Formula, System, Functional, Mean Bader charge of Al [e], Mean Bader charge of Hf [e], Mean Bader charge of Nb [e], Mean Bader charge of O [e]
"(Al, Nb):HfO₂, antipolar orthorhombic Pbca, Al/(all cations) = 6.25%, Nb/(all cations) = 6.25%", "clamped to the polar phase's (001) plane at +2% biaxial strain, in its own lowest orientation, one quasi-random Hf28Al2Nb2O64 cell", r2SCAN+rVV10, 2.59, 2.73, 2.88, -1.36